DFT results

K4In2Si8O21 in P21/c, #14 by r2SCAN -> bulk over shear modulus 1.56, longitudinal sound speed 5.67 km/s, transverse sound speed 3.33 km/s, mean sound speed 3.69 km/s, Debye temperature 450 K, minimum lattice thermal conductivity 1.2 W/(m K)
FeAgZn6 intermetallic in P4/mmm, #123 by r2SCAN (remark: metallic, and in good metals electrons carry most of the heat) -> bulk over shear modulus 2.85, longitudinal sound speed 4.39 km/s, transverse sound speed 2.15 km/s, mean sound speed 2.41 km/s, Debye temperature 298 K, minimum lattice thermal conductivity 0.83 W/(m K)
SrRu2Sn2B in P4/mmm by r2SCAN -> mean interband ε2 from 800 to 2500 nm 18
HgSbAs in R3m by r2SCAN+rVV10 -> plasma frequency 2.55 eV, rms Fermi velocity 6.24 ×10⁵ m/s, resistivity times mean free path 50.9 ×10⁻¹⁶ Ω m², lowest plasma frequency 2.38 eV, highest plasma frequency 2.86 eV, resistivity times mean free path along best axis 43.1 ×10⁻¹⁶ Ω m²
Ba2SrAu6 in P6/mmm by r2SCAN -> elastic constant (C11) 99.0 GPa, elastic constant (C12) 70.8 GPa, elastic constant (C13) 34.7 GPa, elastic constant (C33) 50.2 GPa, elastic constant (C44) 20.9 GPa
rubidium thallium tantalum selenide (RbTl2TaSe4) in I-42m, #121 by r2SCAN+rVV10 -> computed band gap 2.47 eV
samarium nickel bromide (Sm6NiBr10) in P-1, #2 by r2SCAN+rVV10 -> formation energy -1.81 eV/atom
Mg4Zn2In in R-3m by r2SCAN -> nearest neighbours (Mg–Zn) 2.74 Å, nearest neighbours (Mg–In) 2.98 Å
barium tantalum nitride (Ba2TaN3) in Cmcm, #63 by r2SCAN -> elastic constant (C44) 46.1 GPa, elastic constant (C55) 22.0 GPa, elastic constant (C66) 15.8 GPa
zirconium platinum selenide (Zr6PtSe2) in P-62m, #189 by r2SCAN -> electrons per atom (filled shells, Zr 4d) 3.2, band centre from the Fermi level (filled shells, Zr 4d) -2.05 eV, electrons per atom (filled shells, Pt 5d) 8.7, band centre from the Fermi level (filled shells, Pt 5d) -4.56 eV, electrons per atom (filled shells, Se 4p) 4.4, band centre from the Fermi level (filled shells, Se 4p) -5.65 eV
tungsten molybdenum bromide (WMo2Br12) in P-31m, #162 by r2SCAN+U+rVV10 -> sizes of spin moments (with spin-orbit coupling, Mo) 2.28 μB
Sr5Zn2Al intermetallic in I4/mcm, #140 by r2SCAN -> site moments (Al) -0.11 μB